{"formula": "NbZrGe", "sg": "Pnma", "xc": "DFT-r2SCAN", "unsigned quadrupole coupling constant (QCC) of Nb [MHz]": 16.1, "frequency of the uppermost Nb NQR line [MHz]": 2.68, "germanium electric field gradient (Vzz) [×10²¹ V/m²]": -3.59, "ηQ(Ge)": 0.32, "unsigned quadrupole coupling constant (QCC) of Ge [MHz]": 17.0, "frequency of the uppermost Ge NQR line [MHz]": 2.82}
{"formula": "SrGd2PdO5", "sg": "P4/mbm", "xc": "DFT-r2SCAN", "unsigned quadrupole coupling constant (QCC) of Gd [MHz]": 256, "frequency of the uppermost Gd NQR line [MHz]": 135}
{"formula": "CuMnP2Se6", "sg": "C2", "xc": "r2SCAN+rVV10", "unsigned quadrupole coupling constant (QCC) of Mn [MHz]": 8.90, "frequency of the uppermost Mn NQR line [MHz]": 2.57, "phosphorus electric field gradient (Vzz) [×10²¹ V/m²]": -0.68, "ηQ(P)": 0.46}
{"formula": "CaCuIn3", "sg": "I4mm", "xc": "DFT-r2SCAN", "unsigned quadrupole coupling constant (QCC) of Cu [MHz]": 10.8, "frequency of the uppermost Cu NQR line [MHz]": 5.41}
{"formula": "ScLa₂Si₂", "sg": "P4/mbm", "xc": "DFT-r2SCAN", "unsigned quadrupole coupling constant (QCC) of Sc [MHz]": 18.1, "frequency of the uppermost Sc NQR line [MHz]": 3.89, "silicon electric field gradient (Vzz) [×10²¹ V/m²]": 2.58, "ηQ(Si)": 0.54}
{"formula": "CuLaSrS₃", "sg": "Pnma", "xc": "DFT-r2SCAN", "unsigned quadrupole coupling constant (QCC) of La [MHz]": 21.4, "frequency of the uppermost La NQR line [MHz]": 4.58, "copper electric field gradient (Vzz) [×10²¹ V/m²]": 2.33, "ηQ(Cu)": 0.13, "unsigned quadrupole coupling constant (QCC) of Cu [MHz]": 12.4, "frequency of the uppermost Cu NQR line [MHz]": 6.22}
{"formula": "ZrMn₂Te₄", "sg": "C2/m", "xc": "r2SCAN+rVV10", "unsigned quadrupole coupling constant (QCC) of Zr [MHz]": 14.0, "frequency of the uppermost Zr NQR line [MHz]": 4.08}
{"formula": "Al₅Cu₂Mg", "sg": "Immm", "xc": "DFT-r2SCAN", "unsigned quadrupole coupling constant (QCC) of Cu [MHz]": 9.81, "frequency of the uppermost Cu NQR line [MHz]": 5.58}
{"formula": "Al₂Ga₂MgBa", "sg": "P3̄m1", "xc": "DFT-r2SCAN", "unsigned quadrupole coupling constant (QCC) of Mg [MHz]": 0.328, "frequency of the uppermost Mg NQR line [MHz]": 0.098, "gallium electric field gradient (Vzz) [×10²¹ V/m²]": 3.75, "ηQ(Ga)": 0.00, "unsigned quadrupole coupling constant (QCC) of Ga [MHz]": 15.5, "frequency of the uppermost Ga NQR line [MHz]": 7.76}
{"formula": "PtZnCa₂O₆", "sg": "P2₁/c", "xc": "DFT-r2SCAN", "unsigned quadrupole coupling constant (QCC) of Zn [MHz]": 5.33, "frequency of the uppermost Zn NQR line [MHz]": 1.53}
{"formula": "LaOI", "sg": "P4/nmm", "xc": "r2SCAN+rVV10", "unsigned quadrupole coupling constant (QCC) of O [MHz]": 0.231, "frequency of the uppermost O NQR line [MHz]": 0.069, "iodine electric field gradient (Vzz) [×10²¹ V/m²]": -4.01, "ηQ(I)": 0.00, "unsigned quadrupole coupling constant (QCC) of I [MHz]": 66.7, "frequency of the uppermost I NQR line [MHz]": 20.0}
{"formula": "PdNiLaSb₂", "sg": "P4/nmm", "xc": "DFT-r2SCAN", "unsigned quadrupole coupling constant (QCC) of Ni [MHz]": 3.26, "frequency of the uppermost Ni NQR line [MHz]": 1.63, "palladium electric field gradient (Vzz) [×10²¹ V/m²]": -2.42, "ηQ(Pd)": 0.00, "unsigned quadrupole coupling constant (QCC) of Pd [MHz]": 38.6, "frequency of the uppermost Pd NQR line [MHz]": 11.6}